Computed values

Compound & Space group & System & Theory & Result & measured \\
\hline
NaCl-type GaN & - & under uniaxial strain of -1% in the [001] direction & BEEF-vdW & calculated minimum direct band gap 2.282 eV & unstrained GaN (P63mc): band gap = 3.4 eV (bulk) \\
NbPt$_{3}$ & Pm$\bar{3}$m & biaxial ε$_{∥}$ = +1%, (001) plane & HSE & calculated E$_{gap}$ 0.00 eV & - \\
SrNiCuGa & R3m & - & rVV10 & formation enthalpy -0.31 eV per atom & - \\
HgHfCl$_{6}$ & R$\bar{3}$ & - & r²SCAN & atomic volume 25.7 A^3/atom & - \\
antiperovskite Sr$_{3}$NSb & - & -3% (001) biaxial strain, out-of-plane dimension fixed & SevenNet-l3i5 (machine-learned potential) & strain-induced change in total energy 20.21 meV atom⁻¹; average of the two in-plane principal stresses (tension taken as positive) -4.078 GPa & - \\
PbSi3 & C2/m & - & r²SCAN & DOS within ~0.4 eV of E$_{F}$ 0.108 states/eV per atom & - \\
Cs2SrRuO6 & Fm-3m & - & rSCAN & calculated minimum direct band gap 0.607 eV & - \\
MgTaIr$_{2}$ & P4/mmm & - & GGA-PBEsol & direction-averaged ρλ 8.349 10⁻¹⁶ Ω m²; ρλ figure of merit for basal-plane transport 9.467 10⁻¹⁶ Ω m²; ρ$_{0λ}$ along c 6.754 10⁻¹⁶ Ω m²; Poisson's ratio from the Hill-averaged bulk and shear moduli 0.283; polycrystalline P-wave velocity 4.285 km/s; transverse sound velocity v$_{t}$ of the polycrystalline aggregate 2.356 km/s & - \\